Simulation summary

compound & symmetry & case & theory & calculated bandgap [eV] \\
\hline
La5Se4S & I4/mmm & (110) surface, 9.0 Å film & HSE06 & 0.0 \\